formula & case & method & remark & net growth per cycle (GPC) of W at 100 °C [atoms/nm²] & net growth per cycle (GPC) of W at 200 °C [atoms/nm²] & net growth per cycle (GPC) of W at 300 °C [atoms/nm²] \\
\hline
thermal ALD of W on W(110) using WCl5 and (CH3)2NNH2 & doses: 10 Pa for 2 s then 100 Pa for 10 s, with 5 s purges & a mean-field microkinetic model on RPBE//rev-vdW-DF2 (worse than guessing on published processes) & this model missed its lab check; saturation is unsure, as dense layers rebuild the surface; no growth of W; that may be false, as this functional puts deposition too far uphill & 0.00 & 0.00 & 0.00 \\